Computed values

freestanding Hf0.5Zr0.5O2 membrane with (100) faces and 6 cation layers, derived from the monoclinic P21/c polymorph, Hf and Zr on alternating planes, each surface covered with 2 NH3 per 27 Å² cell
functional: HSE06 on r²SCAN+rVV10 geometries
remark: not checked against measurements; sensitive to the arrangement of H; the k-mesh can miss a band edge
VBM depth below the mean vacuum level of the two faces: 5.17 eV

freestanding HfO2 membrane with (111) faces and 5 cation layers, derived from the monoclinic P21/c polymorph, 1 O adsorbed as peroxide per 49 Å² cell on each surface
functional: r²SCAN+rVV10
remark: not checked against measurements; the k-mesh can miss a band edge
VBM depth below the mean vacuum level of the two faces: 6.69 eV
EA (average of both surfaces): 2.87 eV
computed energy gap (counting any surface states): 3.8 eV